First-principles data

## hexagonal MoTe2(0001)/Ba2ZnN2(001) interface
r2SCAN+rVV10 with HSE06 band edges results
valence band lineup (MoTe2 measured from Ba2ZnN2): -0.471 eV
conduction band lineup (MoTe2 measured from Ba2ZnN2): -0.446 eV

## P21/c LaTaO4(100) on Pm-3m SrTiO3(110)
r2SCAN+rVV10 with HSE06 band edges results
valence band lineup (LaTaO4 measured from SrTiO3): -0.0491 eV
conduction band lineup (LaTaO4 measured from SrTiO3): 1.61 eV

## RbI(110)/SnSe2(0001) interface
r2SCAN+rVV10 with HSE06 band edges results
valence band lineup (RbI measured from SnSe2): 0.135 eV
conduction band lineup (RbI measured from SnSe2): 3.47 eV

## K3OI(100)/Cu3TaS4(100) interface
r2SCAN+rVV10 with HSE06 band edges results
valence band lineup (K3OI measured from Cu3TaS4): 1.08 eV
conduction band lineup (K3OI measured from Cu3TaS4): 0.591 eV